DFT results

* TaO<sub>2</sub>F (#74), neutral Ta vacancy (V<sub>Ta</sub>), cell size N<sub>atoms</sub> = 32: MS-B86bl net spin magnetisation per cell 3 Bohr magnetons, largest atomic spin magnetic moment 0.804 Bohr magnetons
* Pd<sub>2</sub>NiF<sub>8</sub> (#12): GGA-PBEsol (remark: not the ground state; doubtful) net magnetization 0.20 μ_B/atom
* GaSBr (#31), nanosheet, number of layers: 3: DFT-LDA cleavage energy 0.27 J/m²
* (110) MgSc<sub>5</sub>Ni<sub>4</sub> surface (#123), d<sub>slab</sub> = 4.5 Å: r2SCAN+rVV10 density of electronic states g(E) within roughly 0.2 eV on either side of the Fermi level 0.857 states/eV per atom
* SrCu<sub>2</sub>B<sub>2</sub>O<sub>6</sub> (#140), substitutional Ge on the B site (Ge<sub>B</sub>), substitution level 1/8: HSE12s (remark: not the ground state) calculated maximum gap around the Fermi energy 2.243 eV, calculated energy separation between the highest filled and lowest empty states 2.243 eV, net spin magnetisation per cell 9 Bohr magnetons, largest atomic spin magnetic moment 0.834 Bohr magnetons
* beta-BeO: HSE06 hybrid DFT median of the energy distribution of optical transitions 16.44 eV
* MgScPd<sub>6</sub> (#123), neutral Mg vacancy (V<sub>Mg</sub>), cell size N<sub>atoms</sub> = 32: r2SCAN meta-GGA average outward displacement of the defect's nearest neighbors -0.018 Å, largest host-atom relaxation distance 0.022 Å
* ZrTiNb2N4 (P3m1), P substituting for N (next to 3 Nb and 3 Ti), 1 in 16: GGA-PBEsol substitutional energy 3.25 eV
* Hg₅SSeTe₃ (Cm, monoclinic), neutral S_Te center (site 2 of 3), 30 atoms per supercell: optPBE-vdW calculated energy separation between the highest filled and lowest empty states 0.000 eV
* ordered In<sub>0.5</sub>Ga<sub>0.5</sub>S (#186), nanosheet, number of layers: 3: vdW-DF-cx hole effective mass (harmonic mean over directions) 4.133 m0
* Mn<sub>5</sub>ZnGa<sub>4</sub> (#123): TASK density of electronic states g(E) within roughly 0.4 eV on either side of the Fermi level 0.478 states/eV per atom, DOS spin polarization near E<sub>F</sub> -36.92 %, largest atomic spin magnetic moment 3.593 Bohr magnetons
* Ca<sub>2</sub>Mn<sub>2</sub>CuNiAs<sub>4</sub> (#24): N12 (remark: doubtful: it includes the strain energy of another functional's geometry) ΔH<sub>f</sub> -0.41 eV/atom